compound & case & method & remark & result \\
\hline
subsurface interstitial O under the Ni/Si-terminated NiSi(111) surface & axes b < a < c, the most weakly bound atom of an adsorbed layer of 5.2 O atoms/nm² (4 per cell), with the others left on the surface, most stable site 2.15 to 4.3 Å deep & rev-vdW-DF2 & the layer reconstructs the surface, and other reconstructions may be lower & max. host atom displacement (combined effect of all O in the cell) 1.07 Å; E$_{strain}$ of the host lattice (whole cell, due to all O atoms) 2.48 eV \\
saddle-point configuration for an inward H hop at the Rh(111) surface & the most weakly bound atom of an adsorbed layer of 14.2 H atoms/nm² (8 per cell), with the others left on the surface, between its most stable site up to 2.15 Å deep and that 2.15 to 4.3 Å deep & rev-vdW-DF2 & - & max. host atom displacement (combined effect of all H in the cell) 0.12 Å; E$_{strain}$ of the host lattice (whole cell, due to all H atoms) 0.46 eV \\
subsurface nitrogen occupying an interstitial position in Ir(111) & 1.7 N atoms/nm², most stable site up to 2.15 Å deep & rev-vdW-DF2 & - & largest host-lattice atomic displacement u$_{max}$ 0.37 Å; elastic strain energy stored in the host lattice 1.80 eV \\